First-principles data

C6GeSi5 (space group P3m1) (-1.5% (0001) biaxial strain) was studied in HSE06@PBE, where its calculated band gap E_g equals 2.58 eV.